{"formula": "Pd₄ZrSc₂Si₄", "sg": "Immm, #71", "xc": "DFT-r2SCAN", "bulk modulus [GPa]": 156}
{"formula": "InFe₈Nb₃", "sg": "P3m1, #156", "xc": "DFT-r2SCAN", "bulk modulus [GPa]": 152}